{"formula": "Mo(s) formation from MoBr4(g) and 2 Al(CH3)3(g) with 2 Al(CH3)Br2(g) and 2 C2H6(g) as by-products", "xc": "optB88-vdW//rev-vdW-DF2", "remark": "this method missed its lab check, putting depositions too far uphill", "reaction energy (electronic) [eV]": -4.56, "free energy of reaction, ΔGr, at 200 °C and a partial pressure of 1 bar for each gas [eV]": -4.57, "free energy of reaction, ΔGr, at 300 °C and a partial pressure of 1 bar for each gas [eV]": -4.61, "free energy of reaction, ΔGr, at 400 °C and a partial pressure of 1 bar for each gas [eV]": -4.63}
{"formula": "reaction RuCp2(g) + 15 H2(g) → Ru(s) + 10 CH4(g)", "xc": "optB88-vdW//rev-vdW-DF2", "remark": "this method missed its lab check, putting depositions too far uphill", "reaction energy (electronic) [eV]": -11.98, "free energy of reaction, ΔGr, at 200 °C and a partial pressure of 1 bar for each gas [eV]": -6.86, "free energy of reaction, ΔGr, at 300 °C and a partial pressure of 1 bar for each gas [eV]": -6.27, "free energy of reaction, ΔGr, at 400 °C and a partial pressure of 1 bar for each gas [eV]": -5.63}